DFT results

[MS1] SSb4Se5 (space group C2/m), (001) plane strained biaxially by -1.2%: D(E) averaged from about 0.2 eV below to about 0.2 eV above EF = 0.145 states/eV per atom
[AM05] CuInPtSc (space group F-43m): D(E) averaged from about 0.2 eV below to about 0.2 eV above EF = 0.527 states/eV per atom, mean carrier speed at the Fermi energy = 5.574 10⁵ m/s